Formula  Symmetry  Case  Functional  Remark  Result
TiMoAl6  C2/m  neutral Al vacancy (next to 8 Al, 1 Mo and 3 Ti), 24-atom cell  r2SCAN meta-GGA  -  density of states within about 0.4 eV of the Fermi energy 0.373 states/eV per atom
RuCuAl  Fmmm  neutral Ru-on-Cu antisite defect, simulation box of 24 atoms  DFT (PBE)  -  density of states within about 0.4 eV of the Fermi energy 0.607 states/eV per atom
IrPt  Pmmn  Au dopant on a Pt site, on 1 of 16 sublattice sites  DFT (PBE)  -  density of states within about 0.4 eV of the Fermi energy 1.161 states/eV per atom
Si4C3Ge  Amm2  -  r2SCAN meta-GGA  -  density of states within about 0.4 eV of the Fermi energy 0.094 states/eV per atom
La2GaAl2As  Imm2  -  PW91  -  density of states within about 0.4 eV of the Fermi energy 0.347 states/eV per atom
CdAgZn2  Fm-3m  -  DFT (PBEsol)  -  density of states within about 0.4 eV of the Fermi energy 0.196 states/eV per atom
SrIn2  Cmcm  Ca dopant on a Sr site, on 1 of 8 sublattice sites  DFT (PBE)  -  density of states within about 0.4 eV of the Fermi energy 0.195 states/eV per atom
TaSi5C6  P3m1  P dopant on a C site (site 3 of 6), on 1 of 24 sublattice sites  GFN1-xTB (tight binding)  -  density of states within about 0.4 eV of the Fermi energy 0.195 states/eV per atom
CoFe  P-3m1  Ni dopant on a Co site, 5.56% Ni-doped, under +1.5% (0001) epitaxial strain  DFT (PBEsol)  not the ground state; doubtful: the cells may be in different spin or electronic states, so their differences needn't come from the stated change  density of states within about 0.4 eV of the Fermi energy 1.395 states/eV per atom; spin polarisation near the Fermi level 0.77 %; net μ_spin per cell 21.59 Bohr magnetons; maximum local spin moment 1.344 Bohr magnetons
ZrMoTe8  P422  -  DFT (PBE)  -  density of states within about 0.4 eV of the Fermi energy 0.353 states/eV per atom
InSbTe3  -  free-standing 2D crystal  DFT (PBEsol)  doubtful: the average over energy may be far from the value at the Fermi level itself, and can even change the other way  density of states within about 0.4 eV of the Fermi energy 0.167 states/eV per atom
Pt3Se4S2  R3  neutral S vacancy (site 2 of 2), 36-atom cell  r2SCAN+rVV10  -  density of states within about 0.4 eV of the Fermi energy 0.217 states/eV per atom
WAl5  P6322  -  revPBE  -  density of states within about 0.4 eV of the Fermi energy 0.177 states/eV per atom
fluorite-type cobalt disilicide  Fm-3m  -  WC  -  density of states within about 0.4 eV of the Fermi energy 0.369 states/eV per atom
Si7C  P-43m  neutral Si vacancy (next to 4 Si), simulation box of 32 atoms  DFT (PBE)  -  density of states within about 0.4 eV of the Fermi energy 0.130 states/eV per atom
WSiC2  P3m1  P dopant on a C site (next to 4 Si), -0.5% biaxial strain in the (0001) plane (indexed on the ordered cell), 1 in 16  DFT (PBEsol)  -  density of states within about 0.4 eV of the Fermi energy 0.322 states/eV per atom
L12 AgAu3  Pm-3m  -  DFT (PBEsol)  -  density of states within about 0.4 eV of the Fermi energy 0.271 states/eV per atom; G_VRH 30.33 GPa; VRH Young's modulus 85.61 GPa; mixing enthalpy (reference states: Ag and Au, both in space group Fm-3m) -47.45 meV/atom
Fe6PtPd  P4/mmm  Ag dopant on a Pt site, on 1 of 4 sublattice sites  DFT (PBE)  -  density of states within about 0.4 eV of the Fermi energy 1.072 states/eV per atom; spin polarisation near the Fermi level -61.87 %; net μ_spin per cell 67.32 Bohr magnetons; maximum local spin moment 2.721 Bohr magnetons
TaWN2  Pmm2  Cl dopant on a N site (next to 4 Ta and 2 W), on 1 of 16 sublattice sites  rSCAN  -  density of states within about 0.4 eV of the Fermi energy 0.382 states/eV per atom
HfZr3CN3  Amm2  neutral C vacancy, 32-atom cell  DFT (PBEsol)  -  density of states within about 0.4 eV of the Fermi energy 0.301 states/eV per atom
ScTaB4  Pmmm  Hf substituting for Sc, 1 in 4  RPBE  -  density of states within about 0.4 eV of the Fermi energy 0.145 states/eV per atom
TiVSi4  P2/c  neutral Ti vacancy, 24-atom cell  DFT (PBEsol)  -  density of states within about 0.4 eV of the Fermi energy 0.341 states/eV per atom
Si6C5Ge  Cm  As substituting for C (site 3 of 5), 1 in 15  DFT (PBE)  -  density of states within about 0.4 eV of the Fermi energy 0.161 states/eV per atom
BaSn5  P6/mmm  Sr dopant on a Ba site, 25% Sr doping  DFT (PBEsol)  doubtful  density of states within about 0.4 eV of the Fermi energy 0.494 states/eV per atom
TaNb2N3  P-6m2  -  DFT (PBE)  -  density of states within about 0.4 eV of the Fermi energy 0.108 states/eV per atom
titanium aluminide  P-6m2  neutral Al vacancy, simulation box of 36 atoms  DFT (PBE)  -  density of states within about 0.4 eV of the Fermi energy 1.129 states/eV per atom
TiSe2  -  sheet  RPBE  -  density of states within about 0.4 eV of the Fermi energy 0.265 states/eV per atom
W4Ni3  Fmm2  Mn dopant on a W site (site 4 of 4), 12.5% Mn doping  r2SCAN meta-GGA  -  density of states within about 0.4 eV of the Fermi energy 0.783 states/eV per atom; spin polarisation near the Fermi level 1.96 %; net μ_spin per cell 2.87 Bohr magnetons; maximum local spin moment 2.974 Bohr magnetons
SiC  I4/mmm  neutral C vacancy, under +2% of biaxial strain in the (001) plane, 32-atom cell  vdW-DF-cx  -  density of states within about 0.4 eV of the Fermi energy 0.115 states/eV per atom
Si4Ge3C  P-43m  Al substituting for Si, 25% Al  DFT (PBEsol)  -  density of states within about 0.4 eV of the Fermi energy 0.275 states/eV per atom
tantalum ditelluride  P63/mmc  -  optB88-vdW  -  density of states within about 0.4 eV of the Fermi energy 0.584 states/eV per atom
Ir2RhCo9  P-62m  -  DFT (PBE)  -  density of states within about 0.4 eV of the Fermi energy 1.142 states/eV per atom; spin polarisation near the Fermi level -29.87 %; maximum local spin moment 1.733 Bohr magnetons; ΔH_mix relative to IrCo3 (P-6m2) and RhCo3 (P-6m2) -2.725 meV/atom